Simulation summary

Within r2SCAN with HSE06 band edges, the C_{i} defect in Al3BC3 (P6_3cm, No. 185) is found to have a unpaired electrons (charge +2) of 0.00, a unpaired electrons (charge +1) of 1 and a unpaired electrons (charge -2) of 0.00.

Within r2SCAN with HSE06 band edges, Nb vacancy in ZnZrNb2O8 (P2) (site 1d at 0.5 0.89 0.5) (remark: further charges may be stable) is found to have a zero phonon line (hole capture at charge -2) of 2.64 eV, a relaxation energy (hole capture at charge -2) of 1.75 eV, an emission peak if radiative (hole capture at charge -2) of 0.90 eV and an emission width at 300 K (hole capture at charge -2) of 0.75 eV.

Within r2SCAN with HSE06 band edges, Co on Ga's site in GaAl3O6 (R-3) is found to have a unpaired electrons (charge +3) of 3, a unpaired electrons (charge +2) of 2, a unpaired electrons (charge +1) of 1, a unpaired electrons (charge 0) of 0.00, a unpaired electrons (charge -1) of 3 and a unpaired electrons (charge -2) of 2.

Within r²SCAN, the (10-10) face of SnCoZr (P-62m, No. 189) (terminated by half a layer of SnCoZr, with Sn beneath) is found to have a work function of 4.01 eV.

The B_{O} defect in monoclinic zirconia (site 4e at 0.43 0.17 0.66, in the growth that favours it most) was studied in r2SCAN with HSE06 band edges (remark: further charges may be stable), where its formation energy with Fermi level at valence band top (charge +3) equals -6.75 eV, its formation energy with Fermi level at valence band top (charge +2) equals -3.02 eV, its formation energy with Fermi level at valence band top (charge +1) equals 0.46 eV, its formation energy with Fermi level at valence band top (charge 0) equals 4.76 eV, its formation energy with Fermi level at valence band top (charge -1) equals 9.11 eV and its formation energy with Fermi level at valence band top (charge -2) equals 13.81 eV.

The (1 1 0) face of C15 Cr2Nb (terminated by half a layer of Cr, with NbCr beneath) was studied in r²SCAN, where its tensile surface stress averaged over directions equals 3.6 N/m.

The (0 0 1) face of Y4GaCBi (Cmcm, No. 63) (terminated by 2 Y, with Y2GaCBi beneath) was studied in r²SCAN, where its work function equals 3.04 eV.

Within r2SCAN with HSE06 band edges, V on Ga's site in InGa7N8 (Cm) (site 4b at 0.25 0.25 0.5) (remark: further charges may be stable) is found to have a transition level above valence band (+2/+1) of 1.31 eV, a transition level below conduction band (+2/+1) of 1.38 eV, a transition level above valence band (+1/0) of 2.11 eV and a transition level below conduction band (+1/0) of 0.58 eV.

The (1 1 0) face of GaHo3O6 (Cmc2_1, No. 36) (O-terminated, with Ho beneath, from the bulk band edges) was studied in HSE (remark: 4f levels left out), where its ionization potential equals 6.33 eV.

A random solid solution of Zr0.938Ru0.062O2 (P2_1/c, No. 14) was studied in r²SCAN, where its energy of formation equals -3.55 eV per atom.

Within r2SCAN with HSE06 band edges, the S_{i} defect in calcium thiogallate (CaGa2S4) (Fddd, No. 70) is found to have a transition level above valence band (+2/0) of 0.81 eV, a transition level below conduction band (+2/0) of 3.14 eV, a transition level above valence band (0/-2) of 2.31 eV and a transition level below conduction band (0/-2) of 1.64 eV.

Within r²SCAN, the (10-10) face of Ni2YLaP2 (P-3m1, No. 164) (terminated by Ni (out of NiP), with P (out of NiP) and LaY beneath) is found to have a surface energy of 1.50 J/m².